First-principles data

Sr3La8Al16Th5O48(001) (I-42m, no. 121) | r2SCAN | surface energy σ 1.46 J m⁻²
Sr2InTaO6(11-1) (P21/c, no. 14) | r2SCAN | surface energy σ 1.28 J m⁻²
Pt3Ge (I4/mcm), (211) surface | r2SCAN | surface energy σ 1.48 J m⁻²
Na3AuO2(001) (Ibam, no. 72) | r2SCAN | surface energy σ 0.60 J m⁻²
RbBe2(BO3)F2 (rubidium beryllium borate fluoride) (R32, no. 155), (10-14)-oriented surface | r2SCAN | surface energy σ 0.51 J m⁻²
GaAlTe3(110) (Cc, no. 9) | r2SCAN+rVV10 (remark: may be polar) | surface energy σ 0.56 J m⁻²
KNa3Al4Te6 (C2/m), (131) surface | r2SCAN | surface energy σ 0.31 J m⁻²
CoNi7Si8(02-1) (P-1, no. 2), NM calculation | r2SCAN | surface energy σ 2.05 J m⁻²
Hg2CdZnS4 (P2221), (101) surface | r2SCAN | surface energy σ 0.36 J m⁻²
KSc3O5(001) (C2/m, no. 12) | r2SCAN+rVV10 | surface energy σ 1.08 J m⁻²
Tl2In2SiS6(100) (I4/mcm, no. 140) | r2SCAN+rVV10 | surface energy σ 0.25 J m⁻²
Na2Ni3Ge5(211) (Ibam, no. 72), NM calculation | r2SCAN+rVV10 | surface energy σ 0.99 J m⁻²
CaRu2O6(0001) (P-31m, no. 162) | r2SCAN (remark: may be polar) | surface energy σ 1.16 J m⁻²
Cu2NiSiS4(010) (Fmm2, no. 42) | r2SCAN | surface energy σ 0.64 J m⁻²
Hf5O2N5 (C2/m), (001) surface | r2SCAN | surface energy σ 1.62 J m⁻²
K3NaO(221) (Pm-3m, no. 221) | r2SCAN | surface energy σ 0.02 J m⁻²